| Crystal | Case | Functional | Remark | Result |
|---|---|---|---|---|
| the aqueous cleavage of the W-O bond of WO2(OH)-OWO2OH (a cluster model of WO3) by water | 3 further explicit waters, in pure water, hydrolysis | r2SCAN-D4/SMD//B3LYP-D4 | this method missed its lab check; the change with temperature is unreliable; the metal has fewer neighbors than in many solids, so may react far more easily than its film; the metal may hold too few waters; ωB97M-V's barriers on metals are below measured ones; forms with a further bridge, which can be much lower, were left out | log10 of the Eyring rate per bond in s⁻¹ (80 °C, in pure water) 7.1; log10 of the Eyring rate per bond in s⁻¹ (160 °C, in pure water) 8.0 |
| OH⁻ attack on a Si(GeH3)(OH)2-GeH3 cluster representing SiGe with Si–Ge bond rupture in aqueous medium | 3 additional explicit water molecules, 1 M etchant, associative mechanism | r2SCAN-D4/SMD//B3LYP-D4 | this method missed its lab check; the change with temperature is unreliable; ωB97M-V's barriers for Ge and SiGe are far above those from measured etch rates | log10 of the Eyring rate per bond in s⁻¹ (80 °C, 1 mol/L of etchant) 5.1 |
| wet-etch step in which HF and H3O⁺ in water jointly break the Si-O bond of the SiO2 cluster model Si(OSiH3)2F-OSiH3 | microsolvated by 3 additional H2O, c(preassociated etchant) = 1 mol/L, associative path | DLPNO-CCSD(T)/CBS//B3LYP-D4 plus ωB97M-V/SMD solvation | this method missed its lab check; the change with temperature is unreliable | log10 of the Eyring rate per bond in s⁻¹ (80 °C, 1 mol/L of preassociated etchant) -0.2 |
| Si–Cl bond-breaking reaction of SiCl(OH)2-Cl with HF in water | 3 additional explicit water molecules, 1 M etchant, associative mechanism | ωB97M-V/C-PCM//B3LYP-D4 | this method missed its lab check; the change with temperature is unreliable | log10 of the Eyring rate per bond in s⁻¹ (80 °C, 1 mol/L of etchant) 4.2 |
| Si–N bond cleavage by F⁻ in the silicon nitride cluster model Si(NH2)3-NH2 in aqueous solution | 3 additional explicit water molecules, 1 M etchant, associative mechanism | DLPNO-CCSD(T)/CBS//B3LYP-D4 plus ωB97M-V/SMD solvation | this method missed its lab check; the change with temperature is unreliable; ωB97M-V's Si-N barriers are far below those from measured etch rates | log10 of the Eyring rate per bond in s⁻¹ (80 °C, 1 mol/L of etchant) -0.8 |
| the aqueous cleavage of the Ga-O bond of Ga(OH)2(H2O)-OIn(OH)2(H2O) (a cluster model of an oxide of In, Ga, Zn or Sn, such as IGZO or ITO) by oxalic acid | 3 further explicit waters, etchant at 1 mol/L, a path on which the metal first binds the new group | ωB97M-V/C-PCM//B3LYP-D4 | this method missed its lab check; the change with temperature is unreliable; the metal has fewer neighbors than in many solids, so may react far more easily than its film; the metal may hold too few waters; ωB97M-V's barriers on metals are below measured ones; forms with a further bridge, which can be much lower, were left out | log10 of the Eyring rate per bond in s⁻¹ (80 °C, 1 mol/L of etchant) 3.9 |
| the aqueous cleavage of the Si-N bond of Si(OH)2-NH in the ring Si(OH)2NH(SiH2NH) (a cluster model of silicon nitride) by H3PO4 | 3 further explicit waters, etchant at 1 mol/L, associative path | ωB97M-V/C-PCM//B3LYP-D4 | this method missed its lab check; the change with temperature is unreliable; rough, as its top isn't a saddle; ωB97M-V's Si-N barriers are far below those from measured etch rates | log10 of the Eyring rate per bond in s⁻¹ (80 °C, 1 mol/L of etchant) 9.8; log10 of the Eyring rate per bond in s⁻¹ (160 °C, 1 mol/L of etchant) 8.4 |
| H3O⁺-assisted Si–O cleavage by aqueous HF in Si(OH)3-OGe(OH)3 (a cluster model of oxidized SiGe) | microsolvated by 3 additional H2O, c(preassociated etchant) = 1 mol/L, associative path | ωB97M-V/C-PCM//B3LYP-D4 | this method missed its lab check; the change with temperature is unreliable | log10 of the Eyring rate per bond in s⁻¹ (80 °C, 1 mol/L of preassociated etchant) 1.0 |
| aqueous HO2⁻ etch step that breaks the Al-N bond of the AlN model cluster Al(OH)2(H2O)-NHAl(OH)2(H2O) but not the etchant's O-O bond | extra explicit waters: 3, etchant: 1 M, path: new group binds to the metal first | LC-ωPBE-D3(BJ)/SMD//B3LYP-D4 | this method missed its lab check; the change with temperature is unreliable; the metal has fewer neighbors than in many solids, so may react far more easily than its film; the metal may hold too few waters; ωB97M-V's barriers on metals are below measured ones; forms with a further bridge, which can be much lower, were left out | log10 of the Eyring rate per bond in s⁻¹ (80 °C, 1 mol/L of etchant) 2.1 |
| the aqueous cleavage of the Si-Cl bond of SiH3-Cl by F⁻ | 3 further explicit waters, etchant at 1 mol/L, associative path | r2SCAN-D4/SMD//B3LYP-D4 | this method missed its lab check; the change with temperature is unreliable; rough, as its top isn't a saddle | log10 of the Eyring rate per bond in s⁻¹ (80 °C, 1 mol/L of etchant) 7.5 |
| Si–O bond scission by the HF2⁻ ion in water for the SiH2(OH)–OSiH3 cluster model of hydrogen silsesquioxane (HSQ) | 3 additional explicit water molecules, 1 M etchant, associative mechanism | ωB97M-V/C-PCM//B3LYP-D4 | this method missed its lab check; the change with temperature is unreliable | log10 of the Eyring rate per bond in s⁻¹ (80 °C, 1 mol/L of etchant) 4.9 |
| aqueous cleavage of the Si-P bond of SiH2(OH)-PH2 (a cluster model of phosphorus-doped silicon) by HF | 3 additional explicit water molecules, 1 M etchant, associative mechanism | PBE0-D3(BJ)/SMD//B3LYP-D4 | this method missed its lab check; the change with temperature is unreliable | log10 of the Eyring rate per bond in s⁻¹ (80 °C, 1 mol/L of etchant) 3.4 |
| Si–O bond cleavage in Si(OH)3-OZr(OH)3 (zirconium silicate cluster model) by HF with H3O⁺ in aqueous solution | microsolvated by 3 additional H2O, c(preassociated etchant) = 1 mol/L, associative path | r2SCAN-D4/SMD//B3LYP-D4 | this method missed its lab check; the change with temperature is unreliable; the metal has fewer neighbors than in many solids, so may react far more easily than its film; the metal may hold too few waters; forms with a further bridge, which can be much lower, were left out | log10 of the Eyring rate per bond in s⁻¹ (80 °C, 1 mol/L of preassociated etchant) 6.2 |
| OH⁻ attack on a Si(OH)3-OSi(OH)3 cluster representing SiO2 with Si–O bond rupture in aqueous medium | 3 additional explicit water molecules, 1 M etchant, associative mechanism | DLPNO-CCSD(T)/CBS//B3LYP-D4 plus ωB97M-V/SMD solvation | this method missed its lab check; the change with temperature is unreliable | log10 of the Eyring rate per bond in s⁻¹ (80 °C, 1 mol/L of etchant) 5.9 |
| aqueous oxidation of the Si-P bond of SiH2(OH)-PH2 (a cluster model of phosphorus-doped silicon) by HO2⁻ | multistep oxidation in 1 M etchant with 3 extra explicit solvent waters | PBE0-D3(BJ)/SMD//B3LYP-D4 | this method missed its lab check; the change with temperature is unreliable | log10 of the Eyring rate per bond in s⁻¹ (80 °C, 1 mol/L of etchant) 6.5 |
| the aqueous cleavage of the Si-Si bond of Si(OH)F2-SiH3 (a cluster model of silicon) by HF2⁻ | 3 further explicit waters, etchant at 1 mol/L, associative path | LC-ωPBE-D3(BJ)/SMD//B3LYP-D4 | this method missed its lab check; the change with temperature is unreliable | log10 of the Eyring rate per bond in s⁻¹ (80 °C, 1 mol/L of etchant) -0.2 |
| aqueous oxidation of the Si-Si bond of SiH(OSiH3)(SiH3)-SiH3 (a cluster model of silicon's native oxide) by H2O2 | multistep oxidation in 1 M etchant with 3 extra explicit solvent waters | PBE0-D3(BJ)/SMD//B3LYP-D4 | this method missed its lab check; the change with temperature is unreliable | log10 of the Eyring rate per bond in s⁻¹ (80 °C, 1 mol/L of etchant) -0.9 |
| Si–Si bond rupture in aqueous medium with HF2⁻ as the etching species (silicon represented by the cluster SiH(SiH3)2–SiH3) | 3 additional explicit water molecules, 1 M etchant, associative mechanism | DLPNO-CCSD(T)/CBS//B3LYP-D4 plus ωB97M-V/SMD solvation | this method missed its lab check; the change with temperature is unreliable | log10 of the Eyring rate per bond in s⁻¹ (80 °C, 1 mol/L of etchant) -6.5 |
| aqueous cleavage of the Si-H bond of Si(BH3⁻)(SiH3)(OH)-H (a cluster model of silicon with boron) by HF | 3 additional explicit water molecules, 1 M etchant, associative mechanism | ωB97M-V/C-PCM//B3LYP-D4 | this method missed its lab check; the change with temperature is unreliable | log10 of the Eyring rate per bond in s⁻¹ (80 °C, 1 mol/L of etchant) -6.7 |
| aqueous cleavage of the Si-C bond of Si(OH)3-CH=CH2 (a cluster model of a low-k film, as made or after a plasma) by HF | 3 additional explicit water molecules, 1 M etchant, associative mechanism | ωB97M-V/C-PCM//B3LYP-D4 | this method missed its lab check; the change with temperature is unreliable | log10 of the Eyring rate per bond in s⁻¹ (80 °C, 1 mol/L of etchant) -9.9 |
| aqueous cleavage of the Si-O bond of Si(OPO(OH)2)(OSiH3)2-OSiH3 (a cluster model of SiO2) by F⁻ | 3 additional explicit water molecules, 1 M etchant, associative mechanism | r2SCAN-D4/SMD//B3LYP-D4 | this method missed its lab check; the change with temperature is unreliable | log10 of the Eyring rate per bond in s⁻¹ (80 °C, 1 mol/L of etchant) 9.7 |
| breaking of the Ga-N bond in a cluster model of GaN, Ga(OH)2(H2O)-NHGa(OH)2(H2O), on reaction with NH3 in the aqueous phase | extra explicit waters: 3, etchant: 1 M, path: new group binds to the metal first | PBE0-D3(BJ)/SMD//B3LYP-D4 | this method missed its lab check; the change with temperature is unreliable; the metal has fewer neighbors than in many solids, so may react far more easily than its film; the metal may hold too few waters; ωB97M-V's barriers on metals are below measured ones; forms with a further bridge, which can be much lower, were left out | log10 of the Eyring rate per bond in s⁻¹ (80 °C, 1 mol/L of etchant) 3.5 |
| aqueous-phase In–As bond scission in the InAs cluster model In(OH)2(H2O)-AsH2 by CH3COOH | extra explicit waters: 3, etchant: 1 M, path: new group binds to the metal first | ωB97M-V/C-PCM//B3LYP-D4 | this method missed its lab check; the change with temperature is unreliable; the metal has fewer neighbors than in many solids, so may react far more easily than its film; the metal may hold too few waters; ωB97M-V's barriers on metals are below measured ones | log10 of the Eyring rate per bond in s⁻¹ (80 °C, 1 mol/L of etchant) -3.9 |
| Si–Ge oxidation by HO2⁻(aq) in SiGe modeled as the SiH2F-GeH3 cluster | multistep oxidation in 1 M etchant with 3 extra explicit solvent waters | LC-ωPBE-D3(BJ)/SMD//B3LYP-D4 | this method missed its lab check; the change with temperature is unreliable; another path, with a much lower barrier, may be taken instead; ωB97M-V's barriers for Ge and SiGe are far above those from measured etch rates | log10 of the Eyring rate per bond in s⁻¹ (80 °C, 1 mol/L of etchant) 4.7 |
| wet-etch step in which HF and H3O⁺ in water jointly break the Si-N bond of the SiCN cluster model Si(CH3)3-NHSiH3 | direct mechanism with no adduct intermediate, 3 additional explicit waters, preformed etchant complex at 1 mol/L | ωB97M-V/C-PCM//B3LYP-D4 | this method missed its lab check; the change with temperature is unreliable; ωB97M-V's Si-N barriers are far below those from measured etch rates | log10 of the Eyring rate per bond in s⁻¹ (80 °C, 1 mol/L of preassociated etchant) 7.2 |
| the aqueous cleavage of the Ta-N bond of TaO(OH)2-NHTaO(OH)2 (a cluster model of the oxidised surface of a nitride of Ta) by F⁻ | 3 further explicit waters, etchant at 1 mol/L, a path on which the metal first binds the new group | ωB97M-V/C-PCM//B3LYP-D4 | this method missed its lab check; the change with temperature is unreliable; the metal has fewer neighbors than in many solids, so may react far more easily than its film; the metal may hold too few waters; ωB97M-V's barriers on metals are below measured ones; forms with a further bridge, which can be much lower, were left out | log10 of the Eyring rate per bond in s⁻¹ (80 °C, 1 mol/L of etchant) 4.7 |
| aqueous-phase Si-H cleavage reaction between HF and the Si(GeH3)(OH)2-H cluster representing SiGe | 3 additional explicit water molecules, 1 M etchant, associative mechanism | r2SCAN-D4/SMD//B3LYP-D4 | this method missed its lab check; the change with temperature is unreliable | log10 of the Eyring rate per bond in s⁻¹ (80 °C, 1 mol/L of etchant) 4.5 |
| reaction in which Br2 oxidizes the Si-Si bond of the silicon model cluster Si(OH)3-SiH3 in water | oxidation in a single elementary step, 1 molar etchant, 3 more waters included explicitly | r2SCAN-D4/SMD//B3LYP-D4 | this method missed its lab check; the change with temperature is unreliable | log10 of the Eyring rate per bond in s⁻¹ (80 °C, 1 mol/L of etchant) 5.6 |
| Hf–O bond scission in Hf(OH)3-OHf(OH)3, a molecular model of HfO2, via acidic hydrolysis with H3O⁺ in water | no further explicit waters, etchant at 1 mol/L, hydrolysis | PBE0-D3(BJ)/SMD//B3LYP-D4 | this method missed its lab check; the change with temperature is unreliable; the metal has fewer neighbors than in many solids, so may react far more easily than its film; the metal may hold too few waters; with so few waters the separated reactants lie too high, so the etchant seems too reactive; ωB97M-V's barriers on metals are below measured ones; forms with a further bridge, which can be much lower, were left out | log10 of the Eyring rate per bond in s⁻¹ (80 °C, 1 mol/L of etchant) 3.9; log10 of the Eyring rate per bond in s⁻¹ (160 °C, 1 mol/L of etchant) 5.4 |
| ethylenediamine-assisted hydrolysis of the Si–N bond in the silicon nitride cluster model Si(NHSiH3)2(OH)-NHSiH3 in aqueous solution | 3 additional explicit water molecules, 1 M etchant, associative mechanism | LC-ωPBE-D3(BJ)/SMD//B3LYP-D4 | this method missed its lab check; the change with temperature is unreliable; ωB97M-V's Si-N barriers are far below those from measured etch rates | log10 of the Eyring rate per bond in s⁻¹ (80 °C, 1 mol/L of etchant) 1.5 |
| aqueous-phase reaction of H2O with the hydrogen-terminated Si10 cage that cleaves the SiF2-Si bond at an edge site representing the (100) surface | in neat water with 3 additional explicit waters, associative route | LC-ωPBE-D3(BJ)/SMD//B3LYP-D4 | this method missed its lab check; the change with temperature is unreliable | log10 of the Eyring rate per bond in s⁻¹ (80 °C, in pure water) 1.0; log10 of the Eyring rate per bond in s⁻¹ (160 °C, in pure water) 1.7 |
| oxidation of SiH3–SnH3 (SiGeSn model cluster) at the Si–Sn bond by CH3COOOH(aq) | oxidation in a single elementary step, 1 molar etchant, 3 more waters included explicitly | ωB97M-V/C-PCM//B3LYP-D4 | this method missed its lab check; the change with temperature is unreliable | log10 of the Eyring rate per bond in s⁻¹ (80 °C, 1 mol/L of etchant) -6.0 |